DFT results

We ran DFT (r2SCAN) on Os5Sc2B4 [Pbam] and found that its theoretical density is 13.90 g/cm³, its crystal binding energy relative to isolated atoms is 7.20 eV/atom and its DOS(E_F) is 0.15 per eV per atom.
When Ba2LaPt [P4/nmm] is calculated with r2SCAN+rVV10, the theoretical density is 5.62 g/cm³, the E_compound − E_competing phases is 22 meV atom⁻¹, the crystal binding energy relative to isolated atoms is 4.30 eV/atom and the DOS(E_F) is 0.54 per eV per atom.
When Hg5Ac2 [Ibam] is calculated with DFT (r2SCAN), the theoretical density is 12.02 g/cm³, the E_compound − E_competing phases is 14 meV atom⁻¹, the crystal binding energy relative to isolated atoms is 1.85 eV/atom and the DOS(E_F) is 0.54 per eV per atom.
We ran r2SCAN+rVV10 on LiGeF3 [R3m] and found that its theoretical density is 3.51 g/cm³, its E_compound − E_competing phases is 89 meV atom⁻¹ and its crystal binding energy relative to isolated atoms is 4.29 eV/atom.
We ran DFT (r2SCAN) on Co5Ti [Cmmm] and found that its theoretical density is 8.31 g/cm³, its crystal binding energy relative to isolated atoms is 4.79 eV/atom and its DOS(E_F) is 0.63 per eV per atom.
We ran DFT (r2SCAN) on AgRhTe4 [P2/m] and found that its theoretical density is 7.36 g/cm³, its E_compound − E_competing phases is 22 meV atom⁻¹, its crystal binding energy relative to isolated atoms is 3.14 eV/atom and its DOS(E_F) is 0.32 per eV per atom.
When SrNi5P2 [Immm] is calculated with DFT (r2SCAN), the theoretical density is 6.77 g/cm³, the E_compound − E_competing phases is 44 meV atom⁻¹, the crystal binding energy relative to isolated atoms is 4.55 eV/atom and the DOS(E_F) is 0.67 per eV per atom.
We ran DFT (r2SCAN) on Ti5N2 [C2/c] and found that its theoretical density is 4.83 g/cm³, its E_compound − E_competing phases is 30 meV atom⁻¹, its crystal binding energy relative to isolated atoms is 5.93 eV/atom and its DOS(E_F) is 0.52 per eV per atom.
When Sn6CsTe8 [C2/m] is calculated with r2SCAN+rVV10, the theoretical density is 5.73 g/cm³, the E_compound − E_competing phases is 17 meV atom⁻¹, the crystal binding energy relative to isolated atoms is 3.15 eV/atom and the DOS(E_F) is 0.49 per eV per atom.
When La2TeI2 [R-3m] is calculated with optB86b-vdW, the theoretical density is 5.75 g/cm³, the E_compound − E_competing phases is 1 meV atom⁻¹ and the DOS(E_F) is 0.56 per eV per atom.
When Ir6DyB4 [P6/mmm] is calculated with DFT (r2SCAN), the theoretical density is 14.63 g/cm³, the E_compound − E_competing phases is 33 meV atom⁻¹ and the DOS(E_F) is 0.23 per eV per atom.
We ran r2SCAN+rVV10 on SbSeS5 [P1] and found that its theoretical density is 3.03 g/cm³, its E_compound − E_competing phases is 106 meV atom⁻¹ and its crystal binding energy relative to isolated atoms is 2.99 eV/atom.
We ran r2SCAN+U+rVV10 on Li4Co3Sn3Sb2O16 [Cm] and found that its theoretical density is 5.69 g/cm³ and its E_compound − E_competing phases is 36 meV atom⁻¹.
When ThPr2S5 [Pnma] is calculated with DFT (r2SCAN), the theoretical density is 5.83 g/cm³ and the E_compound − E_competing phases is -23 meV atom⁻¹.
When Ba3GaO5 [I4/mcm] is calculated with DFT (r2SCAN), the theoretical density is 6.02 g/cm³, the E_compound − E_competing phases is 56 meV atom⁻¹, the crystal binding energy relative to isolated atoms is 5.07 eV/atom and the DOS(E_F) is 0.58 per eV per atom.
When MnNa2S2 [Ibam] is calculated with r2SCAN+rVV10, the theoretical density is 2.64 g/cm³, the E_compound − E_competing phases is -13 meV atom⁻¹ and the crystal binding energy relative to isolated atoms is 3.64 eV/atom.